rhombohedral ordered Si1.5Ge1.5N4 (No. 146), +4.5% uniaxial strain along [0001], other dimensions held by PBEsol (remark: doubtful) -> direction-averaged hole mass mh (harmonic mean) 1.341 m_0
Rb4Ca3CdCl12 (Im-3m), +1.5% uniaxial strain along [001] by LDA (remark: doubtful) -> direction-averaged hole mass mh (harmonic mean) 1.515 m_0